First-principles data

Formula & Symmetry & System & Theory & Remark & Result \\
\hline
2H-MoS2 & P63/mmc & O on S's site next to W on Mo's site, 2H polytype, at the measured lattice, charge 0, atom: W with 1 O at 2.05 Å and 5 S at 2.39 to 2.41 Å, part of the defect & r²SCAN & - & net Bader charge on W in the ground state 1.56 e \\
adsorbate-free W(110) & - & surface W atom (bonded to 10 W, and to O of the adsorbate; 0.2 Å above the adsorbate-free surface's top heavy atom) beside reacted WOCl4 (split into ClOW (on W) and 3 × Cl (on W)), surface coverage 0.88 nm⁻² & r2SCAN on r2SCAN+rVV10 geometries & other products may be lower & W Bader charge (ground state) 0.54 e; final-state Bader charge of W, including the core-hole charge -0.04 e \\
Mo3Si & Pm-3n & added W atom, having taken the site of one Si, which it pushed off & r²SCAN & - & partial charge on tungsten from Bader analysis -0.14 e; μ(W) 0 Bohr magnetons; trace of the relaxation volume tensor 26.6 Å^3; closest W-Si contact 2.47 Å; closest W-Mo contact 2.70 Å \\
adsorbate-free Co(0001) & - & W atom (in Cl4W; bonded to 4 Cl, and to 4 Co of the surface) of the adsorbed product of the step WCl5 → WCl4* + Cl*, surface coverage 1.19 nm⁻² & r2SCAN on r2SCAN+rVV10 geometries & the program warned about the relaxation's electronic state; the product may have lower forms & W Bader charge (ground state) 1.49 e; site-resolved W spin moment in the electronic ground state -1.01 Bohr magnetons \\